Simulation summary

Cu5Ge4 (space group C2, no. 5) was studied in r2SCAN, where its resistivity–mean free path product along the worst axis equals 15.0 ×10⁻¹⁶ Ω m². Within HSE06, SrCuNiF6 (space group C2) is found to have a highest Ni on-site moment magnitude within atom-centered spheres of 1.75 μB and a highest Cu on-site moment magnitude within atom-centered spheres of 0.83 μB. YbF2 (ytterbium difluoride) (space group P42/mnm, no. 136) was studied in r2SCAN, where its ħω_p (intraband, unscreened) equals 1.66 eV, its first (lowest) plasmon energy equals 1.10 eV, its above-plasmon transparency window width equals 1.16 eV, its solar energy absorption of an opaque layer equals 83 %, its light transmittance τv of a 10 nm layer equals 88 % and its width of the photon-energy range with hyperbolic dispersion equals 0.00 eV. Within HSE06, C10H7ClO (space group Pna21, no. 33) is found to have a calculated energy band gap of 3.37 eV.